Task: estimate the PET-OMAD-S (machine-learned potential) result for orthorhombic Ta2O5 in #65 (+1.5% uniaxial strain along [100]) (remark: without LO-TO splitting).
Answer: top optical phonon 824 cm-1

Q: What does Stillinger-Weber (force field) give for HgZnTe2 in P63mc?
A: The bulk modulus is 48 GPa.

Q: What does GGA-PBE give for Ti4V3Mn5 in Amm2?
A: The energy of formation is -0.23 eV/atom.

Task: estimate the SevenNet-l3i5 (machine-learned potential) result for hexagonal Sn2Mo in #180 (+1.6% biaxial strain in the (0001) plane, other dimensions held) (remark: doubtful: it relaxed to a cell whose proportions differ from the given one's by over 8%).
Answer: lowest optical phonon at the zone centre (negative if imaginary) -99.12 cm⁻¹